{"formula": "Sc2ZrPdPt2", "sg": "C2/c", "case": "+1% biaxial strain in the (001) plane", "xc": "DFT (PBEsol)", "average volume per atom [A^3/atom]": 19}
{"formula": "LiLa2NbO6", "sg": "P2_1/c", "case": "+1.5% shear strain between [001] and [010]", "xc": "DFT (PBEsol)", "lowest zone-center optical phonon frequency (negative if imaginary) [cm^-1]": 68.66}
{"formula": "Li3AsO4", "sg": "I-42m", "xc": "DFT (r2SCAN)", "formation enthalpy [eV/atom]": -2.1, "experiment": "Li3AsO4 (Pmn21): formation enthalpy -1702.4 kJ/mol (298.15 K)"}
{"formula": "Sn6SiS2O6", "sg": "R3m", "xc": "r2SCAN+rVV10", "average volume per atom [A^3/atom]": 21}
{"formula": "H2Pb2Se2BrCl", "sg": "Cm", "xc": "DFT-LDA", "remark": "doubtful: it includes the strain energy of another functional's geometry", "formation enthalpy [eV/atom]": -0.6}
{"formula": "RbKAuBi", "sg": "P2_1/m", "xc": "DFT (PBEsol)", "lowest zone-center optical phonon frequency (negative if imaginary) [cm^-1]": 18.41}
{"formula": "Rb2AuBr3Cl", "sg": "Amm2", "xc": "DFT (r2SCAN)", "lowest zone-center optical phonon frequency (negative if imaginary) [cm^-1]": 53.65}
{"formula": "CuAsS", "sg": "P-3m1", "xc": "DFT (r2SCAN)", "ρ [g/cm3]": 4.912, "average nearest-neighbor distance ⟨dNN⟩ [Å]": 2.262, "lattice constant a [Å]": 3.758, "c-axis lattice parameter [Å]": 9.428, "average of the 4 shortest interatomic distances from the S site [Å]": 2.236, "experiment": "CuAsS (lautite, Pna21): density 4.818 g/cm³ (calculated from X-ray cell)"}
{"formula": "LaYGe2", "sg": "Amm2", "xc": "DFT-LDA", "formation enthalpy [eV/atom]": -0.9}
{"formula": "Mo3Rh2Co", "sg": "P-6m2", "xc": "hybrid DFT (HSE06)", "remark": "doubtful: the run may have ended in a false, metastable or unconverged electronic or spin state", "lowest zone-center optical phonon frequency (negative if imaginary) [cm^-1]": -437.2}
{"formula": "Cu3Au-type Pt3Cd", "xc": "DFT (PBEsol)", "average volume per atom [A^3/atom]": 16}
{"formula": "CaCoMnGe2", "sg": "I-4m2", "xc": "DFT-LDA", "calculated Eg [eV]": 0.0}
{"formula": "ordered GaP0.2As0.2Sb0.6", "sg": "R3m", "xc": "DFT (PBEsol)", "B0 [GPa]": 58}
{"formula": "ordered Zr0.75Ti0.25S2", "sg": "R-3m", "xc": "hybrid DFT (HSE06)", "formation enthalpy [eV/atom]": -1.7}
{"formula": "MgNi3Ag2", "sg": "P-3m1", "xc": "hybrid DFT (HSE06)", "average volume per atom [A^3/atom]": 14}
{"formula": "ordered Ga0.4Al0.6P0.8As0.2", "sg": "Imm2", "case": "-2.4% biaxial strain in the (010) plane", "xc": "DFT (r2SCAN)", "lowest zone-center optical phonon frequency (negative if imaginary) [cm^-1]": 81.56, "one-third of the trace of the high-frequency dielectric tensor": 8.245, "directionally averaged long-wavelength refractive index": 2.871}
{"formula": "Ti3NbB4", "sg": "Cm", "xc": "optB86b-vdW", "density of states within about 0.4 eV of the Fermi energy [states/eV per atom]": 0.492}
{"formula": "CaPd2AsP3", "sg": "Imm2", "case": "+1.2% biaxial strain in the (001) plane", "xc": "HSE12", "average volume per atom [A^3/atom]": 20}
{"formula": "Pt2Al3", "sg": "I4/mmm", "xc": "BEEF-vdW", "density of states within about 0.2 eV of the Fermi energy [states/eV per atom]": 0.267, "directionally averaged bare plasma frequency [eV]": 6.197, "basal-plane Drude plasma energy ħω_p [eV]": 7.277, "Drude plasma energy ħω_p along the c axis [eV]": 3.047, "orientationally averaged ρλ figure of merit [10⁻¹⁶ Ω m²]": 13.39, "basal-plane ρλ [10⁻¹⁶ Ω m²]": 9.687}
{"formula": "HfTi2Sn", "sg": "Pmmm", "xc": "hybrid DFT (HSE06)", "formation enthalpy [eV/atom]": -0.2}
{"formula": "Ga4SnSb2Se", "sg": "I-42m", "xc": "DFT-LDA", "average volume per atom [A^3/atom]": 27}
{"formula": "GaN", "sg": "P4_2/mnm", "xc": "PET-OMat-S (machine-learned potential)", "energy relative to wurtzite [meV/atom]": 48.88}
{"formula": "Ca2PtN2", "sg": "I4/mmm", "xc": "DFT (PBEsol)", "remark": "without LO-TO splitting", "highest optical phonon frequency at Γ [cm^-1]": 754}
{"formula": "In4Al2As3Sb3", "sg": "P3m1", "xc": "MACE-MPA-0 (machine-learned potential)", "formation enthalpy [eV/atom]": -0.2}